Compound; Space group; Case; Functional; Remark; Result
rhombohedral Sc3InS6; R3, rhombohedral; -; AMSET without the carriers' screening of phonons (r2SCAN's bands fitted to HSE06's, with spin-orbit coupling); -; "fraction of electron scattering due to polar phonons in the pure crystal at 600 K 99 %; thermoelectric power factor (PF) anisotropy ratio, best/worst axis, with electron doping optimised for the best axis (AMSET, T = 600 K) 2.7; (S²σ)_max along the best-performing axis (n-type, T = 600 K, AMSET) 11.6 μW/(cm K²); AMSET n-type conductivity at 600 K for n = 10¹⁹ cm⁻³ 9 S/cm; electron mobility at n = 10¹⁹ cm⁻³ and 600 K (AMSET) 6 cm2/V·s"
monoclinic HfVO4; P2/c, monoclinic; temperature: 300, grain: 20; Boltzmann equation in r2SCAN+U; without scattering by spins; "orientation-averaged phonon thermal conductivity at T = 300 K from r²SCAN+U Boltzmann transport calculations 8.28 W/mK; r2SCAN+U BTE phonon thermal conductivity κ_ph in the direction of poorest heat conduction at 300 K 6.02 W/mK; κ_L,max/κ_L,min at 300 K from the r²SCAN+U phonon BTE 1.61; κ_l,avg at T = 300 K and grain size d = 20 nm from r²SCAN+U 3.6 W/mK"